Calculated properties

Rh<sub>6</sub>SnPb (Cmmm) was studied in DFT (PBEsol) (remark: doubtful: it relaxed to a cell whose proportions differ from the given one's by over 8%), where its computed E<sub>g</sub> equals 0.0 eV.
Within DFT (PBEsol), Rb<sub>2</sub>Cd<sub>2</sub>OSe<sub>2</sub> (C2/m) (remark: without LO-TO splitting) is found to have a top zone-centre optical mode of 562 cm-1.
Within HSE06 hybrid DFT, the (11-20) surface of Ni2AuSn2 (P3m1) (4.3 Å film) is found to have a density of electronic states g(E) within roughly 0.2 eV on either side of the Fermi level of 0.490 states/eV per atom.
A (100)-oriented surface of La<sub>4</sub>GaSb (C2/c) (4.1 Å film) was studied in HSE06 hybrid DFT, where its computed E<sub>g</sub> equals 0.0 eV.
Within HISS, RhCoZnSn (F-43m) is found to have a magnetic moment per atom of 0.4 μ_B/atom.
A neutral Pt-on-Pd antisite in Ti2MnPt2PdAl2 (P-4m2) (32-atom cell, from the pure elements) was studied in DFT (PBEsol), where its defect formation energy equals -0.3 eV.
Y3Si2 (P4/mbm) was studied in HSEsol, where its density of electronic states g(E) within roughly 0.4 eV on either side of the Fermi level equals 0.615 states/eV per atom.
Within HSE06 hybrid DFT, a (001)-oriented surface of Sr<sub>2</sub>AgGe<sub>2</sub> (C2/m) (9.8 Å film) is found to have a computed E<sub>g</sub> of 0.0 eV.
A (001)-oriented surface of RhBiSe (P2<sub>1</sub>3) (9.4 Å film) was studied in MS1 (remark: doubtful: it includes the strain energy of another functional's geometry), where its surface energy per unit area equals 0.8 J/m².
A scandium dopant on a titanium site in TiW<sub>6</sub> (R-3m) (1 in 4) was studied in optPBE-vdW (remark: doubtful: it includes the strain energy of another functional's geometry), where its substitutional energy equals 1.0 eV.
Ti substituting for Ca in Ca2CoC (I-42d) (1 in 12) was studied in r2SCAN+SOC, where its density of electronic states g(E) within roughly 0.4 eV on either side of the Fermi level equals 0.601 states/eV per atom.
Within DFT (PBEsol), a (100)-oriented surface of BaGa<sub>2</sub>Ge<sub>2</sub> (Cmcm) (8.8 Å film) is found to have a surface energy per unit area of 0.7 J/m².